First-principles data

1. antiparallel (AP) GaSe-type GaTe bilayer, stacked AbbA BaaB from bottom to top, atomic planes listed from the bottom, A/B/C for anions and a/b/c for cations: rev-vdW-DF2 (remark: not checked against measurements) E$_{VBM}$ − E$_{vac}$ (top side) -5.118 eV, conduction band minimum relative to the top vacuum level -4.310 eV
2. baddeleyite-type hafnium oxide, Y$_{\mathrm{Hf}}$-Lu$_{\mathrm{Hf}}$ associate, charge -1, spin 1/2, about C1 symmetry, nucleus: Hf with 7 O at 2.04 to 2.26 Å, 3.91 Å from the atom with the most spin: HSE06 (remark: this charge is never the stable one; the isotropic part lacks core polarization) smallest-magnitude principal value of the ¹⁷⁷Hf hyperfine tensor -2.56 MHz, ¹⁷⁷Hf principal hyperfine coupling constant (middle by magnitude) -2.63 MHz, largest-magnitude principal value of the ¹⁷⁷Hf hyperfine tensor -2.75 MHz
3. a-In–Ga–Zn–O with cation ratio In:Ga:Zn = 2:1:3, 10 O atoms (those within 4 Å of the defect) at an O vacancy (charge +2; the missing O was bonded to 2 Ga and 2 Zn; nearest metals Ga at 2.1 Å, Zn at 2.2 Å, Zn at 2.4 Å, Ga at 2.4 Å and Zn at 3.2 Å): r2SCAN (remark: not checked against measurements; a learned potential made the glass; without the cell's charged background, about 0.2 eV higher per unit of positive charge) site-averaged initial-state O 1s CLBE shift relative to the same sites without the defect 0.32 eV
4. α-Ga2O3 (R-3c) with Sn on 1.56% of the Ga sites (6.5×10²⁰ cm⁻³), periodic array of neutral dopants, at the undoped r2SCAN lattice, no spin-orbit coupling: TASK on r2SCAN geometries (remark: the same calculation in HSE06 missed its lab check) Drude effective mass in the c direction of the dopant-free host with the same number of electrons in rigid bands 0.401 m₀, m*$_{opt}$ ⊥ c (undoped host, rigid bands, same n) 0.382 m₀
5. regular Si atom (as a self-trapping site) near the interface of SiO2 on Si3N4, 5.4 Å from interface 1 in a-Si$_3$N$_4$, coordinated by 4 N: HISS (remark: one site in one model; the carrier is trapped on other atoms nearby; the same calculation in HSE06 missed its lab check) 0/-1 CTL referenced to the VBM of amorphous Si$_3$N$_4$ 3.87 eV
6. α-alumina, O$_{\mathrm{i}}$-Hf$_{\mathrm{Al}}$ associate, charge 0, spin 1/2, about C1 symmetry, nucleus: Hf with 7 O at 2.00 to 2.21 Å, part of the defect, 3.8 Å from the atom with the most spin: DD-PBE0 on HSE06 geometries (remark: this charge is never the stable one) spin density integrated over the atom's Voronoi cell 0.016 electrons
7. oxygen interstitial near the heterointerface of an amorphous HfO$_2$ film on amorphous SiO$_2$, d = 1.3 Å into a-HfO$_2$ (interface 1), coordination 3 Hf for charge +1 and 1 Hf + 1 Si for charge -2: HSE06 (remark: one site in one model; a metastable level; includes a wider rearrangement of the stack; the defect moves or rebonds away from this site; not converged with the cell's size; its depth differs with its charge; this method missed its lab check; includes rebonding) ΔQ between the relaxed geometries of charge states 0 and -1 36.7 amu^½ Å
8. tantalum nitride (TaN) (Fm$\bar{3}$m), substrate-free layer, 0.47 nm thick, parallel to the (110) plane, 3-layer slab: RPBE on rescaled r2SCAN geometries (remark: functionals differ widely on its moments) highest atom-resolved magnetic moment 0.00 μB
9. MgZnO$_2$ (Pmc21) with 12.5% of the Mg sites occupied by Ga (2.6×10²¹ cm⁻³), ordered alloy phase, periodic dopants in the neutral charge state, undoped r2SCAN lattice vectors, spin-orbit effects omitted: r2SCAN (remark: not checked against measurements) number of free electrons per dopant atom 1
10. nickel monoaluminide (NiAl) (Pm$\bar{3}$m), random substitution of aluminum by tantalum, 12% of Al sites or 6.1 defects per 100 total sites, initial magnetic moments parallel: PBEsol theoretical density 7.19 g/cc, volume dilatation referred to a perfect lattice of as many sites (uncertain by no less than 0.5 percentage points) 3.5 %
11. 4H-silicon carbide, O$_{\mathrm{i}}$-B$_{\mathrm{Si}}$ associate, 4H structure, net charge -1, Cs-symmetric geometry: PBEsol at r2SCAN's lattice d(B–O) at the defect 1.440 Å, d(O–C) at the defect 1.411 Å
12. an O vacancy near the interface of nitrided SiO2 on the polar faces of 4H-SiC, 0.6 Å into the amorphous SiO2 from interface 2, the C face, (000-1), of 4H-SiC against nitrided SiO2, total charge 0, reaction: Si-C + H2O → Si-OH + H-C: r2SCAN+rVV10 (remark: one path at one site in one model; an end point may not be fully relaxed; may include a change elsewhere in the stack; the path dips below its start; not checked against measurements) energy barrier from the initial state to the transition state 0.79 eV, reaction energy -1.16 eV
13. amorphous Ga-Zn mixed oxide with a molar Ga-to-Zn ratio of 1:1, Zn atom (bonded to 4 O; 3.90 Å from the defect) at an O vacancy (charge +2; the missing O was bonded to 2 Ga and 1 Zn; nearest metals Zn at 2.5 Å, Ga at 2.9 Å, Ga at 2.9 Å, Zn at 2.9 Å and Ga at 3.1 Å): HSE06 on r2SCAN geometries (remark: such values missed their lab check; a learned potential made the glass; includes a lasting rearrangement of the glass) ⁶⁷Zn quadrupolar coupling constant C_Q 35.7 MHz
14. niobium (Nb) (Im$\bar{3}$m), Nb-vacancy-assisted migration of Nb-site Ta, path: the lowest for long-range travel: PBEsol (remark: an unconfirmed saddle; this method missed its lab check) migration volume ΔV$_m$ = ∂E$_m$/∂P -0.3 Å³
15. the aqueous cleavage of the Si-N bond of SiF3-N(SiH3)2 (a cluster model of silicon nitride) by acid hydrolysis with H3O⁺, 6 further explicit waters, etchant at 1 mol/L, associative path: PBE0-D3(BJ)/SMD//B3LYP-D4 (remark: this method missed its lab check; in ωB97M-V/SMD it lies below a neighboring minimum, so is no barrier from that side; probably too high, as the hydronium must stay beside the bond) G(TS2) − G(separated reactants) for H transfer at 25 °C 25.0 kJ mol⁻¹
16. third transition state in the aqueous cleavage of the Si-N bond of Si(NH2)(OH)2-NHSiH3 (a cluster model of silicon nitride) by F⁻ with NH4⁺, 3 further explicit waters, etchant at 1 mol/L, its parts already together, associative path; at this point: Si-N breaks and H transfer: ωB97M-V/SMD//B3LYP-D4 Wiberg bond index of the Si–N bond to the leaving group 0.10, net atomic charge of the silicon centre from intrinsic atomic orbitals 1.92 e, IAO charge q(N) of the leaving atom -1.01 e
17. reaction Ru(acac)2(CO)2(g) + 6 AlH3(N(CH3)3)(g) → RuAl6(s) + 6 N(CH3)3(g) + 2 CH3CHCH2(g) + 6 CO(g) + 10 H2(g), acac: acetylacetonate: RPBE//rev-vdW-DF2 (remark: this method missed its lab check, putting depositions too far uphill) ZPE-uncorrected reaction energy (electronic energies only) 2.47 eV, Gibbs free energy of reaction at 200 °C and 1 bar partial pressure of each gas -9.68 eV, Gibbs free energy of reaction at 300 °C and 1 bar partial pressure of each gas -11.96 eV, Gibbs free energy of reaction at 400 °C and 1 bar partial pressure of each gas -14.26 eV
18. gaseous RuHF2, name: difluorohydridoruthenium: binary-encounter-Bethe (BEB) theory on G0W0 levels//ωB97X-D3(BJ) (remark: not checked against measurements) maximum total ionisation cross section by electron impact 8.13 Å², electron energy E$_{max}$ at peak ionization cross section 98 eV
19. dissociation of Mo(HI)(NH)I* into Mo(NH)I* and HI* on Mo/N-terminated β-Mo$_2$N(001): rev-vdW-DF2 length of the breaking Mo-I bond in the transition state 3.39 Å, TS imaginary mode frequency with a frozen slab (absolute value) 28 1/cm, total net Bader charge of the adsorbed species in the TS geometry -0.66 e, zero-point energy contribution to the forward activation barrier -0.02 eV
20. rutile tin dioxide (P4$_2$/mnm), point defect C$_{\mathrm{O}}$, defect charge -1, spin moment 1 μ$_B$, n$_{def}$ = 1×10²⁰ cm⁻³, scattering by free carriers excluded, direction-averaged: r2SCAN + T-matrix and Boltzmann transport (remark: this method missed its lab check on dopants that give free carriers; the defect's scattering is probably a little low; leaves out scattering by the defect's spin or reorientation) lattice thermal conductivity (T = 300 K, boundary mean free path Λ$_b$ = 20 nm) 11.2 W/m·K, lattice thermal conductivity (T = 300 K, boundary mean free path Λ$_b$ = 100 nm) 21.4 W/m·K, lattice thermal conductivity (T = 300 K, boundary mean free path Λ$_b$ = 1000 nm) 33.9 W/m·K
21. amorphous In-Ga mixed oxide with a molar In-to-Ga ratio of 1:2, O atom (bonded to 2 In and 2 Ga at 1.89 to 2.34 Å), defect-free quenched configuration #8: LAK on r2SCAN geometries (remark: such values missed their lab check; a learned potential made the glass) ¹⁷O quadrupolar coupling constant C_Q -2.92 MHz
22. amorphous In-Ga mixed oxide with a molar In-to-Ga ratio of 1:1, O atom (bonded to 3 In and 1 Ga; 2.69 Å from the defect) at interstitial H (charge +1; as a hydroxyl; nearest metals Ga at 2.4 Å, In at 2.6 Å, In at 2.6 Å, In at 2.7 Å and In at 2.9 Å): LAK on r2SCAN geometries (remark: such values missed their lab check; a learned potential made the glass) ¹⁷O quadrupolar coupling constant C_Q -3.25 MHz
23. tetragonal strontium titanate, point defect Pt$_{\mathrm{Ti}}$, charge +1, spin 1/2, about C1 symmetry, nucleus: O with 1 Pt at 1.93 Å, 1 Ti at 2.07 Å and 2 Sr at 2.65 to 2.68 Å, 1.93 Å from the atom with the most spin: PBEsol on HSE06 geometries (remark: some of the distortion may be the host's own) ¹⁷O isotropic hyperfine coupling constant -4.68 MHz, anisotropic ¹⁷O hyperfine coupling constant b (A∥ = a + 2b) -20.6 MHz, eQV_zz/h at the ¹⁷O nucleus -6.41 MHz, spin density integrated over the atom's Voronoi cell 0.138 electrons
24. zinc blende cadmium telluride (F$\bar{4}$3m), point defect Pb$_{\mathrm{Cd}}$, spin magnetic moments of 0 and 1 μB in charge states +2 and +1, respectively: HISS (remark: such values missed their lab check) structural relaxation energy of the q = +2 state from the atomic positions of the q = +1 state 0.29 eV, S$_{HR}$ in charge state +2, from the geometry of charge state +1 21, effective vibrational quantum ħΩ at charge +2 along the generalized coordinate Q between charge states +2 and +1 13 meV, structural relaxation energy of the q = +1 state from the atomic positions of the q = +2 state 0.34 eV, S$_{HR}$ in charge state +1, from the geometry of charge state +2 25, effective vibrational quantum ħΩ at charge +1 along the generalized coordinate Q between charge states +2 and +1 13 meV
25. regular aluminum–oxygen bond near the interface of amorphous Al$_2$O$_3$ on SnO(001), 0.4 Å into the amorphous Al2O3 from interface 1, total charge 0, reaction: Al-O + HF → Al-F + H-O: HSE06+D3(BJ) (remark: one path at one site in one model; the bonds that change differ from those named; an end point may not be fully relaxed; may include a change elsewhere in the stack; more than one step, with one saddle converged; HSE06 and r2SCAN have different tops; not checked against measurements) TS energy referenced to the separated reactants, neutral site and gas-phase HF 0.14 eV
26. an adatom of Ti on free-standing monolayer TiS3: rev-vdW-DF2 (remark: depends on the cell's size; a carrier spreads over the cell; the same atoms are lower as another defect; not checked against measurements) binding energy of the free neutral atom to the sheet (positive if bound) 6.30 eV
27. reactant complex (RC) for the ligand-exchange reaction HfHF$_3$ + BH$_3$ → HfH$_2$F$_2$ + BH$_2$F in the gas phase, singlet state: ωB97X-D3(BJ) interatomic distance R(Hf-F) for the bond cleaved during the reaction 1.90 Å, Hf-F MBO (bond broken on reaction) 1.03, interatomic distance R(B-H) for the bond cleaved during the reaction 1.25 Å, B-H MBO (bond broken on reaction) 0.69, Hf-H bond distance (bond that forms during the reaction) 2.15 Å, Hf-H Mayer bond order (bond formed by the reaction) 0.27
28. amorphous In-Ga mixed oxide with a molar In-to-Ga ratio of 1:5, Ga atom (bonded to 6 O at 1.93 to 2.04 Å), defect-free quenched configuration #7: r2SCAN with semicore states (remark: such values missed their lab check; a learned potential made the glass) ⁷¹Ga quadrupolar coupling constant C_Q -4.3 MHz
29. [GeCl$_2$(OH)]⁻ in aqueous solution, trig. pyramidal, 2S + 1 = 1: B3LYP-D4/C-PCM with 12 explicit outer waters average germanium–chlorine bond length 2.423 Å, Ge–O(H) bond length (avg.) 1.860 Å, number of hydrogen bonds donated to outer-sphere water molecules 1, number of solute–outer water hydrogen bonds with the solute as acceptor 4
30. sphalerite zinc telluride, point defect H$_{\mathrm{i}}$, spin magnetic moments of 0 and 1 μB in charge states +1 and 0, respectively: DD-r2SCAN + one-dimensional multiphonon theory with HSE06 coupling (remark: one charge is never the lowest (negative U); other routes probably dominate; such values missed their lab check badly, and real capture can be far faster) direct multiphonon-emission cross section for valence-band hole capture at 300 K, q = 0 4.1e-24 cm²
31. amorphous In-Ga oxide (In:Ga = 3:1), O atom (bonded to 4 In; 3.22 Å from the defect) at interstitial H (charge +1; as a hydroxyl; nearest metals Ga at 2.4 Å, In at 2.6 Å, In at 2.7 Å, In at 2.8 Å and In at 3.1 Å): LAK on r2SCAN geometries (remark: such values missed their lab check; a learned potential made the glass; the sign means little, as η is near 1) ¹⁷O quadrupolar coupling constant C_Q -2.06 MHz
32. surface reaction H$_2$O$_2$(ads) → 2 OH(ads) on Ir(111) with PF$_3$ preadsorbed at a coverage of 2.9 nm⁻², 1.03 nm² of surface per periodic cell: optB88-vdW//rev-vdW-DF2 (remark: not checked against measurements) reaction energy with each species adsorbed separately -2.33 eV